1. Y3O4Br (Cmcm): r2SCAN formation energy per atom -3.58 eV per atom
2. Na3W2O7 (P21/c): r²SCAN+rVV10 formation energy per atom -2.30 eV per atom
3. Ag2In3AsS4 (Cmc21): r2SCAN formation energy per atom -0.53 eV per atom
4. ScPtP (Pnma): r2SCAN formation energy per atom -1.35 eV per atom
5. Re2AlSi2 (I4/mmm): vdW-DF-cx formation energy per atom -0.39 eV per atom
6. Fe5O8 (P4332): r²SCAN+U formation energy per atom -1.56 eV per atom
7. NaAg3Ni2O6 (R-3c): r2SCAN formation energy per atom -0.80 eV per atom
8. ScTi2N3 (P-3m1): r2SCAN formation energy per atom -2.02 eV per atom